At the DFT-HSE06 level, monoclinic GeSi2O6 (space group C2, No. 5) shows a calculated band-gap energy of 6.50 eV.
At the AM05 level, monoclinic RuCo (space group P2/m, No. 10) shows a calculated band-gap energy of 0.00 eV.
According to GLLB-SC, trigonal Ga5AlP6 (space group P3m1, No. 156) (+1% uniaxial strain along [1-100]) has a calculated band-gap energy of 2.14 eV.
At the HSE06@PBE level, Ca2BiNbO6 (space group Pmm2) shows a calculated band-gap energy of 2.59 eV.
According to revPBE+D3, monoclinic GaAlSb2 (space group Cm, No. 8) has a calculated band-gap energy of 0.46 eV.
According to DFT-PBE, Na2La2Si3O10 (space group I4/mmm) has a calculated band-gap energy of 2.50 eV.
According to PBE+U, cubic BaCaZrTiO6 (space group F-43m, No. 216) (on the lattice of BaPbZrTiO6) has a calculated band-gap energy of 2.54 eV.
According to HSE06@PBE, trigonal CsAg3O2 (space group P-3m1, No. 164) (+1.6% biaxial strain in the (0001) plane, other dimensions held) has a calculated band-gap energy of 2.55 eV.